Simulation summary

Crystal & Case & Functional & Remark & Vertical +1→0 transition level above the VBM of monoclinic HfO2 [eV] & E_relax after vertical transition (+1 → 0) [eV] & Vertical 0→+1 transition level above the VBM of monoclinic HfO2 [eV] & E_relax after vertical transition (0 → +1) [eV] & Configuration-coordinate difference ΔQ between the +1 and 0 charge states [amu^½ Å] \\
\hline
an O vacancy near the interface of monoclinic HfO2(001) on amorphous SiO2 & 2.5 Å into the monoclinic HfO2 from interface 1, at a site bonded to 4 Hf & HSE06 & one site in one model; a metastable level; this method missed its lab check & 4.58 & 1.13 & 2.37 & 1.09 & 3.9 \\